First-principles data

DFT-PBE gives H in Rh containing 1000 ppm Ti at 145 °C and +1.5 GPa (remark: positive pressure is hydrostatic tension) a migration barrier ΔE_m of 0.468 eV and a binding energy of the trap of 0.0320 eV.
VASP (PBEsol) gives hydrogen dissolved in Cu alloyed with 200 ppm Y at 300 °C a migration barrier ΔE_m of 0.410 eV, a binding energy of the trap of 0.0874 eV, a base-10 logarithm of the apparent Sieverts coefficient in mol/(m³ Pa^½) of -2.91 and a common logarithm of the permeability in mol/(m s √Pa) of -12.79.
VASP (PBEsol) gives H in Cu containing 1000 ppm Ti at 136 °C and +1.5 GPa (remark: positive pressure is hydrostatic tension) a migration barrier ΔE_m of 0.399 eV, a binding energy of the trap of 0.0902 eV and a log10(D_app [m²/s]) of -11.28.
DFT-PBE gives hydrogen dissolved in Al alloyed with 10000 ppm Sc at 150 °C a migration barrier ΔE_m of 0.152 eV and a binding energy of the trap of 0.223 eV.
DFT-PBE predicts that H dissolved in Pd with a vacancy fraction of 1000 ppm at T = 130 °C has a migration barrier ΔE_m of 0.251 eV and a binding energy of the trap of 0.150 eV.
VASP (PBEsol) predicts that H dissolved in Cu with a vacancy fraction of 1000 ppm at T = 425 °C has a migration barrier ΔE_m of 0.410 eV, a binding energy of the trap of 0.283 eV, a log10(D_app [m²/s]) of -9.527 and a common logarithm of the permeability in mol/(m s √Pa) of -11.78.
Our DFT code (LDA) gives H in Mo with 10000 ppm Sc at 150 °C a migration barrier ΔE_m of 0.117 eV, a binding energy of the trap of 0.273 eV, a log10(D_app [m²/s]) of -10.45 and a base-10 logarithm of the apparent Sieverts coefficient in mol/(m³ Pa^½) of -2.83.
DFT-PBE predicts that hydrogen dissolved in Rh alloyed with 220 ppm Ir at 165 °C has a migration barrier ΔE_m of 0.480 eV and a binding energy of the trap of -0.0126 eV.
DFT-PBE gives D in Ir–10 ppm Ti (500 °C, +1.2 GPa) (remark: positive pressure is hydrostatic tension) a migration barrier ΔE_m of 0.405 eV and a binding energy of the trap of 0.149 eV.
VASP (PBEsol) gives hydrogen dissolved in Al alloyed with 2000 ppm Y at 150 °C a migration barrier ΔE_m of 0.170 eV, a binding energy of the trap of 0.285 eV, a log10(D_app [m²/s]) of -10.07 and a base-10 logarithm of the apparent Sieverts coefficient in mol/(m³ Pa^½) of -6.30.
Our DFT code (LDA) gives D in Cu–3000 ppm Zr (195 °C, +0.8 GPa) (remark: positive pressure is hydrostatic tension) a migration barrier ΔE_m of 0.391 eV, a binding energy of the trap of 0.110 eV and a log10(D_app [m²/s]) of -10.72.